DFT results

* (100) RuLaAsO surface (P4/nmm, No. 129), 4.1 Å film: PBEsol ionization energy 4.22 eV
* (110) Tl2S2Te surface (Cmc2_1, No. 36), 17.8 Å film: mTASK ionization energy 4.35 eV
* Pd2CrO6, ultrathin sheet: PBEsol+U ionization energy 7.54 eV
* Sr2Sb2Te (I4/mmm), (101) surface, 4.2 Å film: PBEsol ionization energy 3.25 eV
* (100) Cu2SiSe3 surface (Cmc2_1, No. 36), 5.7 Å film: r²SCAN+D4 ionization energy 5.09 eV
* (010) double perovskite NiMnSc2O6 surface, 10.7 Å film: PBEsol (remark: not the ground state) ionization energy 5.19 eV
* Sc2In3N5 (R3m), (11-20) surface, 7.0 Å film: HSE06 ionization energy 5.04 eV
* (110) half-Heusler RuVSb surface (F-43m, No. 216), 10.6 Å film: r²SCAN ionization energy 4.42 eV
* (100) SnCs2Cl4Br2 surface (I4/mmm, No. 139), 11.3 Å film: N12 ionization energy 6.68 eV
* (001) NbBa2Li3N4 surface (C2/c, No. 15), 19.1 Å film: HISS+SOC ionization energy 3.71 eV
* KScSe2 (P-3m1), (11-20) surface, 13.7 Å film: r²SCAN ionization energy 4.62 eV
* Sn2S3Se (Cm, No. 8), ultrathin sheet, 1 layer: HSE06@PBE (remark: doubtful) ionization energy 6.96 eV
* (100) AgRbO2 surface (Cmcm, No. 63), 11.6 Å film: LDA ionization energy 4.19 eV
* (100) TiNaK2OF5 surface (I4mm, No. 107), 11.7 Å film: PBEsol ionization energy 6.83 eV
* (100) PdKCsH4 surface (I-4m2, No. 119), 6.1 Å film: AM05 ionization energy 4.03 eV
* (100) copper niobate surface (P-1, No. 2), 14.6 Å film: HSE06 (remark: not the ground state) ionization energy 7.39 eV
* (010) Al3In2P4Sb surface (Cm, No. 8), 4.1 Å film: r²SCAN ionization energy 5.78 eV
* PdPS (Pbcn), sheet, 2 layers: r²SCAN+D3(BJ) ionization energy 5.86 eV
* (001) CoAsTe surface (P2_13, No. 198), 5.9 Å film: HSE06 ionization energy 5.36 eV
* CdHgSSe (Pmn21), (100) surface, 8.5 Å film: LDA ionization energy 5.95 eV
* (100) Zn3BeTe4 surface (I-42m, No. 121), 8.9 Å film: r²SCAN ionization energy 5.61 eV
* (100) Zn3Mg2Te5 surface (I-4m2, No. 119), 8.8 Å film: LDA ionization energy 5.64 eV
* ZnHfN2 (R-3m), (11-20) surface, 13.2 Å film: EV93 ionization energy 3.75 eV
* (10-10) K2RbI3 surface (P-3m1, No. 164), 13.1 Å film: HSE06 ionization energy 5.37 eV